Calculated properties

gaseous Co(C2Me2)(CO)2(NO), name: (2-butyne)dicarbonyl(nitrosyl)cobalt
functional: B2GP-PLYP-D3(BJ)//ωB97X-D3(BJ)
remark: not checked against measurements
adiabatic ionization potential: 7.14 eV
adiabatic electron affinity Eea: 1.05 eV

gaseous NiF(iPr-amd), name: (N,N'-diisopropylacetamidinato)fluoronickel
functional: B2GP-PLYP-D3(BJ)//ωB97X-D3(BJ)
remark: not checked against measurements; a ground state's spin is unsure
adiabatic ionization potential: 7.65 eV